Computed values

formula  system  functional  remark  etch product desorption energy [eV]
(100) surface of β-ZrF4  reaction ZrI4* → Zr vacancy + ZrI4(g) at a top Zr atom (originally bonded to 6 F), 1.54 nm² cell  ωB97M-V//r2SCAN+rVV10  not checked against measurements  1.49
(10-14) NiCl2 with one additional NiCl2 unit  reaction Ni(hfac)* + Cl* → NiCl(hfac)(g) at the added Ni atom (originally bonded to 4 Cl), 1.44 nm² cell  r2SCAN+rVV10  not checked against measurements  1.93